DFT results

| Compound | Space group | System | Method | Result |
|---|---|---|---|---|
| ordered Cu5Sn0.5Ge0.5 | C2/m, no. 12 | pressure: 6 GPa | r²SCAN+D3(BJ)-ATM | average DOS within approximately ±0.4 eV of the Fermi level 0.267 states/eV per atom |
| Ba3NiO4 | R-3c, no. 167 | uniaxial strain ∥ [11-20]: -2.4% | r²SCAN | maximum local spin moment 1.367 μB; E(ε) − E(0) 3.869 meV/atom; uniaxial tensile stress (negative in compression) -2.882 GPa |